First-principles data

Task: estimate the optB86b-vdW result for a neutral zinc-on-magnesium antisite defect in ordered Mg0.25Zn0.75O (space group Cmmm) (supercell size: 32 atoms, reference: pure elements) (remark: doubtful: it includes the strain energy of another functional's geometry).
Answer: defect formation energy 3.0 eV

Task: estimate the MS-B86bl result for a tin dopant on an indium site in InRuMg2 (space group P63/mmc) (site fraction 1/8).
Answer: density of states within about 0.4 eV of the Fermi energy 0.546 states/eV per atom

Q: What does DFT (PBEsol) give for the (010) facet of FeSb2 (space group Pnnm) (9.7 Å thick)?
A: The density of states within about 0.2 eV of the Fermi energy is 0.745 states/eV per atom, the spin polarization P close to the Fermi level is -5.69 % and the largest atomic spin magnetic moment is 1.780 μB.

Task: estimate the DFT (PBEsol) result for PtCu2Ag3 (space group Cm).
Answer: volume 15 Å^3/atom

Task: estimate the r2SCANh result for AuK5O2Te (space group P4/mmm).
Answer: calculated max. energy gap near EF 2.225 eV and calculated electronic gap between occupied and empty levels 2.225 eV

Task: estimate the HISS result for Cd3ZnMn3Sc2 (space group Cm).
Answer: calculated E_gap 0.0 eV

Task: estimate the r2SCAN meta-GGA result for the (101) facet of NiPt2Fe3 (space group P4/mmm) (10.3 Å thick).
Answer: magnetic moment per atom 1.8 μ_B/atom

Task: estimate the MACE-MPA-0 (machine-learned potential) result for Co substituting for Fe in MnFe2Si (space group Fm-3m) (1 in 16).
Answer: substitution energy E_sub -0.3 eV

Task: estimate the HISS result for the (11-20) facet of In2AgNi2 (space group P-3m1) (8.6 Å thick).
Answer: calculated E_gap 0.0 eV

Task: estimate the DFT (PBEsol) result for ordered Ag2GeS2Te0.5Se0.5 (space group Cm).
Answer: energy of mixing ΔE_mix (reference states: Ag2GeS2Se and Ag2GeS2Te, both in space group Cmc21) 3.159 meV per atom

Task: estimate the vdW-DF3-opt2 result for the (110) facet of ordered YSc0.5In0.5N2 (space group Pmm2) (8.4 Å thick).
Answer: ionization energy 3.6 eV

Q: What does r2SCAN meta-GGA give for DyPdBi (space group F-43m)?
A: The spin polarization P close to the Fermi level is -89.79 %.

Q: What does r2SCAN-L give for a silicon dopant on an aluminum site (site 1 of 3) in Al6Fe (space group Cmcm) (site fraction 1/24) (remark: doubtful: it includes the strain energy of another functional's geometry)?
A: The substitution energy E_sub is 0.6 eV.

Task: estimate the r2SCAN-L result for MnHgO3 (space group R-3).
Answer: largest atomic spin magnetic moment 2.642 μB

Q: What does optB88-vdW give for the (010) facet of Ca2SrTe3 (space group Immm) (6.4 Å thick) (remark: doubtful: it includes the strain energy of another functional's geometry)?
A: The γ_surf is 0.4 J/m^2.

Task: estimate the TM result for the (010) facet of AlNbHf2 (space group Cmcm) (14.8 Å thick).
Answer: density of states within about 0.2 eV of the Fermi energy 1.100 states/eV per atom